Calculated properties

| crystal | symmetry | system | functional | remark | substitution energy [eV] |
|---|---|---|---|---|---|
| stannite Cu2ZnGeS4 | I-42m | Ca substituting for Cu, 1 in 10 | LDA | doubtful: it includes the strain energy of another functional's geometry | -1.49 |
| intermetallic MnZnGa2 | P4/mmm | magnesium substituting for manganese (Mg_Mn), 1 in 8 | r2SCAN | doubtful: it includes the strain energy of another functional's geometry | 0.49 |
| AgCdAlTe3 | Cm | Ga substituting for Cd, 1 in 6 | HSE06 | - | 1.29 |
| Ga5NPAs3 | Imm2 | sulfur substituting for nitrogen (S_N), 1 in 5 | vdW-DF-C09 | doubtful: it includes the strain energy of another functional's geometry | -2.00 |
| La2Ir4CuP3 | P-4m2 | As substituting for P (5-fold site), 1 in 9 | PBEsol | - | 0.69 |
| intermetallic LaCu2Zn4 | I4/mmm | yttrium substituting for lanthanum (Y_La), 1 in 4 | optB88-vdW | doubtful: it includes the strain energy of another functional's geometry | -0.21 |
| CuAu2Te4 | C2/m | Se substituting for Te (7-fold site), 1 in 16 | PBEsol | - | 0.04 |
| calcium aluminum silicide (CaAlSi) | I4_1md | antimony substituting for silicon (Sb_Si), 1 in 10 | AM05 | doubtful: it includes the strain energy of another functional's geometry | -0.05 |